First-principles data

We ran PBEsol on HSE06 geometries on a defect pair of a tungsten substitutional on hafnium and an aluminum substitutional on hafnium ($\mathrm{W_{Hf}}$–$\mathrm{Al_{Hf}}$) in ordered Hf$_{0.5}$Zr$_{0.5}$O$_2$ (Pc, no. 7) (polar orthorhombic phase, Hf and Zr in alternate (001) planes, charge 0, spin 1/2, about C1 symmetry, nucleus: W with 7 O at 1.89 to 2.29 Å, part of the defect and with the most spin) (remark: transition-metal guests' couplings missed their lab check; the orbital term is left out, and may be large; the isotropic part lacks core polarization) and found that its ¹⁸³W anisotropic HFCC (A∥ − A$_{iso}$)/2 is -33.8 MHz.